the 180° domain wall on (010) in polar orthorhombic (Pca21) ZrO2 (with the tetragonal pattern reversed and the polar layers shifted by half a cell, strained across the polar axis by 0% along a and +3% along b) was studied in r2SCAN+rVV10, where its ⟨d(Zr)⟩ in the domain interior equals 2.175 angstrom, its average length of the bonds formed by Zr at the domain boundary equals 2.183 angstrom and its Zr mean bond length (moving domain wall, transition state) equals 2.161 angstrom.
baddeleyite-type TiO2 with 5 Zr for Ti in 8 formula units (one quasi-random cell, stress-free, space group P1) was studied in r2SCAN+rVV10 (remark: not checked against measurements; the baddeleyite-type cell's phonons weren't tested), where its mean bond distance around Zr equals 2.122 angstrom, its ECoN(Zr) equals 6.6, its mean bond distance around Ti equals 1.961 angstrom and its ECoN(Ti) equals 5.2.
Within r2SCAN+rVV10, a (110)-stacked superlattice of perovskite-structured SrTiO₃ and BaZrO₃ (P2 phase, 2/2 stacking of cation planes, no applied stress) (remark: not checked against measurements; its symmetry isn't settled) is found to have a mean bond distance around Zr of 2.082 angstrom, a min. Zr bond length of 2.053 angstrom, an ECoN(Zr) of 6, a maximum displacement of zirconium atoms from their ideal sites of 0.11 angstrom and a maximum displacement of oxygen atoms from their ideal sites of 0.30 angstrom.
Within r2SCAN+rVV10, baddeleyite-type TiO2 with 4 Zr for Ti in 8 formula units (single stress-free SQS cell, P1) (remark: not checked against measurements; functionals give different forms of the baddeleyite-type cell; the baddeleyite-type cell's phonons weren't tested) is found to have a mean bond distance around Zr of 2.118 angstrom, an ECoN(Zr) of 6.3, a mean bond distance around Ti of 1.937 angstrom and an ECoN(Ti) of 5.2.